* AgTaO3 (R-3): GGA-PBEsol calculated bandgap 2.2 eV
* antifluorite Rb₂S: HSE calculated minimum vertical gap between the valence and conduction bands 3.38 eV
* BaMnNiAs2 (P4/nmm): r²SCAN magnetization M 0.0 μ_B/atom
* KRuO₂ (C2/m): r²SCAN+rVV10 V/N 12 Å³/atom